{"compound": "tetragonal MgAuSb", "space_group": "I-4c2", "method": "r²SCAN", "net magnetic moment [μB per atom]": 0.00}
{"compound": "monoclinic ScNbN₂", "space_group": "P2₁/m", "method": "r²SCAN", "net magnetic moment [μB per atom]": 0.00}
{"compound": "hexagonal Zr₃C₂Te", "space_group": "P6₃/mmc", "method": "r2SCAN+rVV10", "net magnetic moment [μB per atom]": 0.00}
{"compound": "orthorhombic BiB₃O₆", "space_group": "C222₁", "method": "HSE", "net magnetic moment [μB per atom]": 0.00}